an As dangling bond (backed by one Al, one Ga and one In) with added Cl near the interface of Al2O3 on As-terminated In0.5Ga0.5As(001) (0.8 Å into the In0.5Ga0.5As from interface 2, the lower As-terminated (001) face of In0.5Ga0.5As against Al2O3) was studied in TASK (remark: one site in one model; one charge is only metastable; a lower structure may be missing; the passivant doesn't stay bonded at the defect; includes a wider rearrangement of the stack; the defect moves or rebonds away from this site; the same calculation in HSE06 missed its lab check), where its Fermi level position above the In0.5Ga0.5As VBM where the stable charge state changes between -1 and -2 equals -0.15 eV.